Calculated properties

Formula & Symmetry & Method & Energy relative to the composition-weighted average of SrCaIn$_{2}$Al$_{2}$Te$_{8}$ and SrCaIn$_{2}$Al$_{2}$Se$_{8}$ in their P422 forms [meV/atom] \\
\hline
triclinic ordered Sr$_{0.5}$Ca$_{0.5}$InAlTe$_{2.5}$Se$_{1.5}$ & P1, No. 1 & DFT-PBEsol & 15.01 \\